[DFT-LDA] wurtzite GaN with Sc on 16.7% of the cation sites, (0001) film at +1% biaxial strain, one quasi-random Ga40Sc8N48 cell (remark: not checked against measurements): piezoelectric coupling coefficient kt^2 = 6.5 %
[r2SCAN ΔSCF on r2SCAN+rVV10 geometries] clean C54-TiSi2(001) slab, surface Ti atom (bonded to H and 8 Si; level with the adsorbate-free surface's top heavy atom) beside intact adsorbed SiHMe3, coverage 0.64 per nm² (remark: its lab check passed, but had no case like this; the thin slab distorts; the surface is metastable, as it has a lower form; at best metastable, as a reacted form is lower): Ti 2p3/2 BE shift from the substrate signal = 0.43 eV, initial-state Ti 2p3/2 chemical shift referenced to the substrate signal = 0.76 eV, final-state contribution to the Ti 2p3/2 core-level shift relative to the substrate peak = -0.33 eV
[GGA-PBEsol] 6-atom ruthenium nucleus on the clean monoclinic HfO2(-111) surface, lowest form found, unreacted with the surface (remark: the same calculation in r2SCAN+rVV10 missed its lab check; rests on an intact structure that is metastable against reacting with the surface): energy gain per atom on clustering of isolated adatoms (positive if clustering is favourable) = 1.97 eV, E_detach (one atom to an isolated adatom) = 2.85 eV
[r²SCAN] wurtzite gallium nitride, point defect P_{N}, charge 0, atom: P with 4 Ga at 2.20 to 2.21 Å, part of the defect: ground-state Bader charge of P = -1.05 e